DFT results

According to r2SCAN, Ag1 Ca7 F48 Ge7 P1 (R3) has a theoretical density of 3.42 g/cm³, a decomposition energy (negative if stable) of 20 meV per atom and an atomisation energy per atom of 4.58 eV/atom.
At the r2SCAN level, La2ThTa2N6 (I4/mmm) shows a magnetization M of 0.00 Bohr magnetons per atom.
According to r2SCAN, B42 Ba1 Mg30 (P31m) has a theoretical density of 2.47 g/cm³, a decomposition energy (negative if stable) of 38 meV per atom, an atomisation energy per atom of 4.44 eV/atom and a DOS at EF of 0.28 per eV per atom.
According to r2SCAN, a neutral Te vacancy in Ca4SiTe2 (Pnma) (Te-rich) has an energy of formation of 3.69 eV.
At the DD-RSH-CAM with spin-orbit coupling level, Al23 B8 N32 Sn1 (P1) shows a calculated band gap of 2.49 eV.
At the r2SCAN level, ScMg4NbRh4 (Cmmm) shows an atomic volume of 16.7 Å³/atom.
At the r2SCAN level, C1 N4 Zr2 (Immm) shows a formation energy from the elements of -1.26 eV/atom.
At the HSE06 level, GdMgAlSiN4 (I-4) (remark: the magnetic order is undecided) shows a max. atomic moment of 6.90 μ_B, a Js of 0.00 T and an energy gain of the FM state over the most stable alternative spin configuration of 0.0 meV per magnetic atom.
According to r2SCAN, B4 In1 Mo4 (Immm) has a theoretical density of 8.42 g/cm³, an atomisation energy per atom of 5.96 eV/atom and a DOS at EF of 0.36 per eV per atom.
At the r2SCAN+rVV10 level, Cd1 Cu2 S1 Sn1 Te3 (Cm) shows an atomic volume of 27.3 Å³/atom.
According to r2SCAN, from the Fermi surface, Al1 Hf1 Ni1 (P-62m) has a mean free-carrier plasma frequency ωpl of 3.08 eV.
At the r2SCAN+rVV10 level, In2 P4 S12 Sr1 (P2) shows a theoretical density of 3.01 g/cm³, a decomposition energy (negative if stable) of 58 meV per atom and an atomisation energy per atom of 3.73 eV/atom.